Computed values

According to r²SCAN+D3(BJ)-ATM, Bi$_2$Lu$_3$O$_6$Sb (C2/m) has an energy relative to the composition-weighted average of LuBiO$_2$ and LuSbO$_2$ in their R$\bar{3}$m forms of 0.354 meV atom⁻¹.